HSE06 predicts that the neutral V_Sr defect (12-fold site) in Sr3Zn2Sn2 (space group Immm, No. 71) (35-site supercell) has a density of electronic states g(E) within roughly 0.4 eV on either side of the Fermi level of 0.386 states/eV per atom.
HSE06 gives PdNiGe (space group P2_1/m, No. 11) a density of electronic states g(E) within roughly 0.4 eV on either side of the Fermi level of 0.150 states/eV per atom.
PBEsol gives a neutral Rh-on-Al antisite (14-fold site) in Rh3Ni3Cu2Al8 (space group P4/mmm) (32-atom cell) a density of electronic states g(E) within roughly 0.4 eV on either side of the Fermi level of 0.434 states/eV per atom.
optB88-vdW gives the neutral V_Au defect in YAuSi (space group P6_3mc, No. 186) (24-site supercell) a density of electronic states g(E) within roughly 0.4 eV on either side of the Fermi level of 0.441 states/eV per atom.
r2SCAN gives La5AsP3Sb (space group Cm, No. 8) a density of electronic states g(E) within roughly 0.4 eV on either side of the Fermi level of 0.149 states/eV per atom.
PBEsol gives the neutral V_Al defect (7-fold site) in YPd4Al3 (space group R-3m, No. 166) (32-site supercell) a density of electronic states g(E) within roughly 0.4 eV on either side of the Fermi level of 0.447 states/eV per atom.
LDA gives B2 NiMn (space group Pm-3m, No. 221) a density of electronic states g(E) within roughly 0.4 eV on either side of the Fermi level of 0.913 states/eV per atom, a spin polarization near E_F of -34.51 % and a maximum atom-resolved spin moment of 3.333 Bohr magnetons.
OFR2 gives the C_N defect (site 2 of 8) in Hf3Zr4TiN8 (space group P3m1, No. 156) (doped with 12.5% carbon) a density of electronic states g(E) within roughly 0.4 eV on either side of the Fermi level of 0.262 states/eV per atom.
OFR2 predicts that AgCu2 (space group I4/mmm) has a density of electronic states g(E) within roughly 0.4 eV on either side of the Fermi level of 0.299 states/eV per atom.
r2SCAN gives Nb substituting for Ta in TaMn2Ga (space group Fm-3m) (1 in 8) a density of electronic states g(E) within roughly 0.4 eV on either side of the Fermi level of 0.578 states/eV per atom, a spin polarization near E_F of -2.14 %, a net spin magnetisation per cell of 40.79 Bohr magnetons and a maximum atom-resolved spin moment of 3.236 Bohr magnetons.
HSE06 gives the neutral Y_i defect in Y8Ge3PS4 (space group R-3m, No. 166) (32-site supercell) a density of electronic states g(E) within roughly 0.4 eV on either side of the Fermi level of 0.198 states/eV per atom.
PBEsol predicts that the Hf_Ti defect in TiCoNi2Al4 (space group P4/mmm, No. 123) (1 of 4 replaced) has a density of electronic states g(E) within roughly 0.4 eV on either side of the Fermi level of 0.568 states/eV per atom.
mBEEF gives a neutral C interstitial in ZrIr2Cu (space group P4/mmm) (32-atom cell) a density of electronic states g(E) within roughly 0.4 eV on either side of the Fermi level of 0.459 states/eV per atom.
r2SCAN predicts that the neutral O_i defect in SnSi7C2Ge6 (space group Imm2, No. 44) (32-site supercell) has a density of electronic states g(E) within roughly 0.4 eV on either side of the Fermi level of 0.147 states/eV per atom.
PBEsol predicts that a neutral C interstitial in VW3N4 (space group Pmm2) (32-atom cell) has a density of electronic states g(E) within roughly 0.4 eV on either side of the Fermi level of 0.433 states/eV per atom.
PBEsol gives Ta2WMoP4 (space group P-6m2, No. 187) a density of electronic states g(E) within roughly 0.4 eV on either side of the Fermi level of 0.411 states/eV per atom.
PBEsol gives the B_C defect in V4AlC2P (space group P-6m2, No. 187) (1 of 8 replaced) a density of electronic states g(E) within roughly 0.4 eV on either side of the Fermi level of 0.474 states/eV per atom.
PBEsol gives TiTaO4 (space group P2_1/c, No. 14) a density of electronic states g(E) within roughly 0.4 eV on either side of the Fermi level of 0.526 states/eV per atom, a spin polarization near E_F of 35.56 % and a maximum atom-resolved spin moment of 0.419 Bohr magnetons.
HISS gives the Au_Ag defect in BaMg2AgZn (space group I4mm, No. 107) (1 of 9 replaced) a density of electronic states g(E) within roughly 0.4 eV on either side of the Fermi level of 0.564 states/eV per atom.
rev-vdW-DF2 gives the neutral Zr_Hf defect (next to 6 N) in Hf2Zr3C2N3 (space group Cm, No. 8) (30-site supercell) a density of electronic states g(E) within roughly 0.4 eV on either side of the Fermi level of 0.231 states/eV per atom.
optB88-vdW gives the Bi_Ge defect (site 3 of 6) in Ge6Si3C (space group Cm, No. 8) (1 of 18 replaced) a density of electronic states g(E) within roughly 0.4 eV on either side of the Fermi level of 0.174 states/eV per atom.
HISS predicts that a neutral Sn interstitial in Pd3NiSn6 (space group P21/c) (40-atom cell) has a density of electronic states g(E) within roughly 0.4 eV on either side of the Fermi level of 0.304 states/eV per atom.
PBEsol gives the Ge_Si defect (next to 2 Pd, 2 Si and 4 Ti) in ZrTi2PdSi4 (space group Pm, No. 6) (doped with 6.25% germanium) a density of electronic states g(E) within roughly 0.4 eV on either side of the Fermi level of 0.479 states/eV per atom.
PBEsol gives TaNbW4Mo10 (space group P4/mmm, No. 123) a density of electronic states g(E) within roughly 0.4 eV on either side of the Fermi level of 0.490 states/eV per atom, a modulus of rigidity (Hill average) of 137.9 GPa, an E_Hill of 356.2 GPa, a highest Gamma-point phonon wavenumber of the calculated cell of 281.3 cm-1, a mixing energy relative to NbW2Mo5 and TaW2Mo5 in the I4/mmm structure of -0.221 meV atom⁻¹ and a Poisson's ratio (Voigt–Reuss–Hill average) of 0.291.